Calculated properties

TASK run on In₂ScAlO₆ in I4/m, #87, pressurized to 4 GPa finished: computed minimum direct energy gap = 1.695 eV
r2SCAN0 run on 6R-PbI₂ in R-3m, #166 finished: computed minimum direct energy gap = 3.834 eV; vs experiment: PbI2 (P-3m1): band gap = 2.4 eV (approximate)
DFT (PBE) run on cubic BaTiO₃ finished: computed minimum direct energy gap = 1.864 eV; vs experiment: band gap = 3.41 eV (thermal gap from high-temperature equilibrium conductivity (above 600 C), conductivity minimum vs PO2)
r2SCAN meta-GGA run on Mg₂Cd₂ZnHgTe₆ in C2, #5, ε_biax = +0.5% in the (100) plane finished: computed minimum direct energy gap = 1.333 eV